Compound	Case	Method	Remark	Adsorption energy before reaction (negative if bound) [eV]
clean germanium (111) surface with a 2×2 array of adatoms	reaction BH3(g) → BH2* + H* (dissociative adsorption; BH2 goes to the Ge rest atom and H to the Ge adatom) at an adatom and the nearest rest atom (bare Ge and bare Ge), periodic surface cell, 1.66 nm²	r2SCAN+rVV10	not checked against measurements	-1.26